First-principles data

At the optB86b-vdW level, Ti2InN MAX phase shows a density of states within about 0.2 eV of the Fermi energy of 0.575 states/eV per atom.
According to r2SCAN+rVV10, Pb2GeSiSe8 in C2/m has a density of states within about 0.4 eV of the Fermi energy of 0.272 states/eV per atom.
At the PET-OMat-S (machine-learned potential) level, Mo4SiCN2 in Pmm2 shows a volume per atom of 11.5 A^3/atom.
At the PBEsol level, LaNiRuSi2 in I-4m2 shows a bulk resistivity × MFP, basal plane of 19.15 10⁻¹⁶ Ω m², a c-axis resistivity–mean free path product of 10.39 10⁻¹⁶ Ω m², a Poisson's ratio (Hill) of 0.252, an aggregate compressional wave velocity V_P of 5.815 km s⁻¹, a polycrystalline transverse sound velocity of 3.349 km s⁻¹ and a θ_D from the mean sound velocity of 434.2 K.
According to PBEsol, InAl2BSb4 in Amm2 (remark: without LO-TO splitting) has a highest optical phonon frequency at Γ of 470 cm⁻¹.
At the vdW-DF-cx level, AgZrZn2 in P4/mmm shows a density of states within about 0.2 eV of the Fermi energy of 0.559 states/eV per atom and a Fermi velocity averaged over the Fermi surface of 5.736 10⁵ m/s.
At the MS0 level, TiNiSb in P4/nmm shows a density of states within about 0.2 eV of the Fermi energy of 0.572 states/eV per atom.
According to MS0, In2B2N2SbAs in Cm has a density of states within about 0.2 eV of the Fermi energy of 0.087 states/eV per atom.